Simulation summary

DFT (r2SCAN) gives Al₂Ag₃La₃ in Cm a mass per unit volume of 6.65 g/cc, a formation energy with respect to competing phases of 6 meV per atom, an atomisation energy per atom of 3.84 eV/atom and a Fermi-level density of states of 0.68 per eV per atom.
DFT (r2SCAN) predicts that MoMnLiO₄F in C2/c has a mass per unit volume of 3.79 g/cc, a formation energy with respect to competing phases of 86 meV per atom and an atomisation energy per atom of 5.16 eV/atom.